crystal & space group & theory & m$_e$* [m_e] \\
\hline
zirconium platinum nickel germanide (Zr$_3$Pt$_2$NiGe$_3$) & P3m1, trigonal & hybrid DFT (HSE06) & 0.90 \\